Simulation summary

With DD-PBE0 on HSE06 geometries, we obtain for the V_C–Al_C complex in cubic diamond (C) (charge -2, spin 1/2, about C2h symmetry, nucleus: C with 4 C at 1.54 to 1.55 Å, 2.47 Å from the atom with the most spin, mean of 4 alike) a carbon-13 contact hyperfine coupling of 7.90 MHz, a dipolar ¹³C hyperfine coupling constant T (A∥ = a_iso + 2T) of 1.52 MHz and an integrated spin magnetization in the atom's Voronoi volume of 0.011 electrons.

Calculations on the Zn_Si defect in 3C-SiC in F-43m (3C polytype, charge +1, spin 3/2, about Td symmetry, nucleus: C with 4 Si at 1.88 to 1.89 Å, 6.02 Å from the atom with the most spin, mean of 12 alike) with PBEsol on HSE06 geometries yield a carbon-13 contact hyperfine coupling of 0.29 MHz, a dipolar ¹³C hyperfine coupling constant T (A∥ = a_iso + 2T) of 0.53 MHz and an integrated spin magnetization in the atom's Voronoi volume of 0.015 electrons.